Calculated properties

transition-state theory on HSE06-D3(BJ)//r2SCAN+rVV10 gives tricarbonyl(trimethylenemethane)ruthenium adsorbed on a full inhibitor layer of CF3COOH (bound by CF3COOH + NH2* → C2O2F3* + NH3; 3.4 per nm²) on non-crystalline Si3N4 with 4.3 surface NH2 and 4.3 surface NH per square nanometer (1.16 nm² cell, gas at 10 Pa) (remark: not checked against measurements; one patch of a glass that a learned potential made; the slab has a lower form; with estimated vibrations) a log10(equilibrium coverage) of the molecularly adsorbed species at 250 °C, as a fraction of sites and with reactions neglected of -10.3.